Simulation summary

MACE-MPA-0 (machine-learned potential) run on Lu2Si2Se7 in C2/m finished: volume per atom = 28.5 Å³/atom
GGA-PBEsol run on WGaI6 in F-43m finished: volume per atom = 39.2 Å³/atom